Simulation summary

the reaction MoO2(CH3)I* → MoO2I* + CH3* on Mo(321) by harmonic transition-state theory on rev-vdW-DF2 (remark: this method missed its lab check on barriers; only an estimate, as no saddle converged) → log10 of the forward rate constant in s⁻¹ (200 °C) 7.4, log10 of the forward rate constant in s⁻¹ (300 °C) 8.5, log10 of the forward rate constant in s⁻¹ (400 °C) 9.3, log10 of the backward rate constant in s⁻¹ (300 °C, per site at unit coverages) 5.5
gaseous As4, name: tetraarsenic by ωB97X-D3(BJ) → zero-point energy 0.109 eV
ScNiGe [Pnma, #62], at the r2SCAN equilibrium geometry, lattice constants ordered b < a < c by LAK + Boltzmann transport with a constant mean free path (remark: the same calculation in r2SCAN missed its lab check; so anisotropic that a polycrystal's value can lie far from the mean) → apparent carrier density from the size of the mean Hall coefficient at 295 K 2.19 ×10²² cm⁻³, Hall mobility at 295 K per nm of mean free path 1.69 cm²/(V s)
first transition state in the aqueous cleavage of the Hf-N bond of Hf(OH)3-NHHf(OH)3 (a cluster model of the oxidised surface of a nitride of Hf) by F⁻, 3 further explicit waters, etchant at 1 mol/L, a path on which the metal first binds the new group; at this point: Hf-F forms and H transfer by B3LYP-D4/C-PCM → Hf-N distance (bond to the leaving group) 2.290 Å, magnitude of the imaginary frequency 117 cm-1, Hf-F distance (forming bond) 3.294 Å, angle between the forming bond and the bond to the leaving group 92 degrees
the gas-phase reaction ReBr(CO)5 → ReBr(CO)4 + CO by a collision-limit estimate on r²SCAN-D4//PBE0-D3(BJ) (remark: not checked against measurements) → log10 of an upper bound on the high-pressure rate constant in s⁻¹ (200 °C) 3.3, log10 of an upper bound on the high-pressure rate constant in s⁻¹ (300 °C) 5.9, log10 of an upper bound on the high-pressure rate constant in s⁻¹ (400 °C) 7.8
PF3(ads) on RuSi(110) (CsCl structure type), mixed Ru–Si termination, A = 0.97 nm² by harmonic free energies on rev-vdW-DF2 (remark: not checked against measurements; rough, and ignores reactions) → equilibrium coverage (200 °C, under 10 Pa of PF3) 4.1 per nm², equilibrium coverage (300 °C, under 10 Pa of PF3) 2.1 per nm², equilibrium coverage (400 °C, under 10 Pa of PF3) 0.0 per nm²
α-AlF3(01-12) with an added AlF3 monomer, reaction Al(SCH3)* + F* + CH3SH(g) → Al(SCH3)2* + HF(g) at the added Al atom (originally bonded to 5 F), cell area 1.92 nm² by r²SCAN+rVV10 (remark: not checked against measurements) → reaction energy of the ligand's uptake 0.53 eV
H_i defect in amorphous In-Ga-Zn oxide, cation ratio In:Ga:Zn = 1:3:2, site mean, E_F set to the CBM, μ = ½E(H2) by DD-PBE0 (remark: a learned potential made the glass; not checked against measurements; some of its traps are shallow in r2SCAN, and may ionise in a larger cell) → formation energy (charge -1) 0.05 eV
the gas-phase dissociative ionization e⁻ + La(OH)3 → La(OH)2⁺ + OH + 2 e⁻ by PBE0-D3(BJ)//ωB97X-D3(BJ) (remark: not checked against measurements) → thermochemical threshold energy at 0 K 9.97 eV
amorphous In-Ga-Zn oxide (In:Ga:Zn = 1:2:1), O atom (bonded to 1 In and 2 Ga; 1.79 Å from the defect) at an O vacancy (charge +2; the missing O was bonded to 1 In and 2 Ga; nearest metals In at 1.8 Å, Ga at 1.9 Å, Ga at 2.2 Å, Ga at 3.5 Å and Zn at 3.7 Å) by HSE06 on r²SCAN geometries (remark: such values missed their lab check; a learned potential made the glass; includes a lasting rearrangement of the glass) → quadrupole coupling C_Q of ¹⁷O 5.74 MHz
CH3CH(CH3)OH on the Al-terminated (110) surface of Al3Ti by detailed balance with unit sticking on rev-vdW-DF2 (remark: this method missed its lab check on binding energies) → log10 of the desorption rate constant in s⁻¹ (200 °C) 8.3, log10 of the desorption rate constant in s⁻¹ (300 °C) 9.7, log10 of the desorption rate constant in s⁻¹ (400 °C) 10.6
bare Cu(111) substrate, ordered monolayer of the carboxylic acid C7H5F9O2 (R-COOH → RCOO* + ½ H2, R = 1H,1H,2H,2H-perfluorohexyl), molecular coverage 3.04 nm⁻², 1 per periodic cell by rev-vdW-DF2 (remark: not checked against measurements) → reaction energy per molecule (from the uncoated surface and the gas, negative if favourable) -1.00 eV, reaction energy per area (from the uncoated surface and the gas, negative if favourable) -3.0 eV/nm², work function of the uncoated surface 5.06 eV
ZrCp(NMe2)3 adsorbed on Ru(0001), with a full layer of H in fcc hollows, coverage 0.99 per nm², reacted: ZrC11H24N3 (with H from the surface, unbound) by vdW-DF2 (remark: not checked against measurements; other products may be lower) → reactive adsorption energy from the gas (negative if exothermic) -1.17 eV
amorphous InGaZnO_x (In/Ga/Zn molar ratio 1/1/2), O atom (bonded to 2 In and 1 Ga at 1.85 to 2.15 Å), non-defective cell, melt-quench realization 2 by r²SCAN with semicore states (remark: such values missed their lab check; a learned potential made the glass) → quadrupole coupling C_Q of ¹⁷O 4.32 MHz
Gd-substituted m-phase ZrO2 (P21/c) with a Gd cation fraction of 18.8% and a compensating O-vacancy fraction of 4.69%, unstressed, disorder represented by a single Zr26Gd6O61 quasirandom cell by HSE06 (remark: not checked against measurements) → mean optical permittivity 4.32
Si(100)-(2×1), with one NH2 and one H on each dimer, and every NH2 on the same side of the row, etch step (*Si)2(*SiH)Si(NH2) + HF(g) + H2O(g) → (*Si)(*SiH)SiF(NH2) + *SiH + H2O(g) (HF breaking the Si-Si back bond, with H2O as the proton's relay), 1.18 nm² cell by r²SCAN+rVV10 (remark: this method missed its lab check on barriers) → activation barrier (from the adsorbed state) 1.96 eV, transition-state energy (relative to the separated reactants) 0.63 eV, reverse barrier (from the adsorbed products) 1.78 eV
a-Al2O3/β-Ga2O3(-201), O atom (bonded to 3 Al at 1.78 to 1.84 Å; 4.6 Å from the defect's centre; 3.6 Å into the amorphous Al2O3 from the interface) at an O vacancy (charge +2; 5.4 Å into the amorphous Al2O3 from the interface) in a stack by PBEsol ΔSCF on HSE06 geometries (remark: atoms' shifts narrowly missed their lab check; one small model of the interface; the glass has partly ordered; includes a wider rearrangement of the stack; atoms move off their sites; includes this model's interface dipole) → core-level O 1s binding-energy shift (relative to the mean line inside the β-Ga2O3 without the defect) 1.20 eV, initial-state part of the O 1s shift (relative to the mean line inside the β-Ga2O3 without the defect) 0.17 eV, final-state (screening) part of the O 1s shift (relative to the mean line inside the β-Ga2O3 without the defect) 1.03 eV
amorphous oxide of Ga and Zn in the atomic ratio 1:2, O atom (of a hydroxyl; neighbours Zn at 1.98 Å (which has 3 O), Zn at 2.05 Å (5 O), Ga at 2.26 Å (4 O); H at 1.033 Å; 1.03 Å from the defect) at interstitial H (charge -1; as a hydroxyl; nearest metals Zn at 2.3 Å, Zn at 2.4 Å, Ga at 2.6 Å, Ga at 2.6 Å and Ga at 2.9 Å) by r²SCAN (remark: such values missed their lab check; a learned potential made the glass; metals trap two of the electrons, and in HSE06 such forms are almost never as stable as charge +1) → quadrupole coupling C_Q of ¹⁷O 2.96 MHz, field-gradient asymmetry η 0.29
rhombohedral MoS2, Mo-site Si by r²SCAN+rVV10 with HSE06 band edges → transition level above valence band (0/-1) 0.40 eV, transition level below conduction band (0/-1) 1.03 eV, transition level above valence band (-1/-2) 0.76 eV, transition level below conduction band (-1/-2) 0.67 eV
hydroxylated ZrO2(-111) in the monoclinic phase, with 4.5 bridging OH/nm², MoCl5 adsorbed on a full inhibitor layer of acetylacetone (enol) (bound by Hacac + OH* → C5H7O2* + H2O; 3.0 per nm²), supercell area of 1.33 nm² by transition-state theory on optB88-vdW//r²SCAN+rVV10 (remark: not checked against measurements; the adsorbed precursor is ionized, so this holds only at about one per cell; with estimated vibrations) → Arrhenius activation energy of molecular desorption (400 °C) 0.64 eV, log10 of the rate constant of molecular desorption in s⁻¹ (250 °C) 10.3, log10 of the rate constant of molecular desorption in s⁻¹ (400 °C) 11.7, log10 of the rate constant of molecular desorption in s⁻¹ (550 °C) 12.6
(101) surface of α-cristobalite SiO2 with a single-silanol density of 4.9 nm⁻², C atom (in C7H9Ru; bonded to 2 H and 2 C) of the adsorbed product of the step O-H* + Ru(EtCp)(dmpd) → O-Ru(EtCp)* + Hdmpd (dmpd = 2,4-dimethylpentadienyl), coverage 0.61 × 10¹⁴ cm⁻² by r²SCAN+rVV10 (remark: the product may have lower forms) → bond length C-H 1.10 Å, shortest bond length C-C 1.49 Å, longest bond length C-C 1.53 Å, height above the adsorbate-free surface's top heavy atom 2.9 Å
amorphous InGaZnO4 with a low mass density of 5.24 g cm⁻³, In atom (neighbours O at 2.07, 2.13, 2.15, 2.16 and 2.21 Å; nearest metal Ga at 3.18 Å; 4.75 Å from the defect) at an O vacancy (charge +1; the missing O was bonded to 2 Ga and 1 Zn; nearest metals Ga at 1.8 Å, Ga at 1.8 Å, Zn at 2.1 Å, Zn at 2.9 Å and Zn at 3.6 Å) by LAK on r²SCAN geometries (remark: a learned potential made the glass; the structure isn't a minimum in HSE06; this form is never the stable one in HSE06) → net s spin on the atom (in its PAW sphere) 0.002 electrons, net p spin on the atom (in its PAW sphere) 0.001 electrons, net d spin on the atom (in its PAW sphere) 0.000 electrons
gas-phase conversion of IrF6 to Ir(CH3O)F5 via protonolysis by CH3OH with release of HF by transition-state theory with Eckart tunneling on r²SCAN-D4//ωB97X-D3(BJ) (remark: the same calculation in ωB97M-V missed its lab check on rates; strong spin-orbit coupling is left out) → log10 of the rate constant in cm³ molecule⁻¹ s⁻¹ (100 °C, high-pressure limit) -30.3, log10 of the rate constant in cm³ molecule⁻¹ s⁻¹ (200 °C, high-pressure limit) -26.4, log10 of the rate constant in cm³ molecule⁻¹ s⁻¹ (300 °C, high-pressure limit) -23.8, log10 of the rate constant in cm³ molecule⁻¹ s⁻¹ (400 °C, high-pressure limit) -22.0
ordered Hf0.5Zr0.5O2 [Pc, #7], migration of the Cu interstitial, an ordered alloy, path: the lowest for long-range travel along one line, charge +2 by PBEsol (remark: a rival form or path lies close; the supercell may bias an open shell's anisotropy; not checked against measurements) → slope of the migration barrier with tensile biaxial strain in the (001) plane -35 meV/%, slope of the migration barrier with tensile strain under uniaxial stress along [100] -20 meV/%